Computed values

We ran r²SCAN+rVV10 on a surface N atom (bonded to 3 Si; 0.4 Å below the adsorbate-free surface's top heavy atom; one of 2 alike) beside reacted NF3 (split into N (on N) and 3 × F (on Si)) on adsorbate-free β-Si3N4(0001) (adsorption density 0.67 nm⁻²) (remark: the surface is metastable, as it has a lower form; other products may be lower) and found that its shortest bond length N-Si is 1.70 Å and its longest bond length N-Si is 1.90 Å.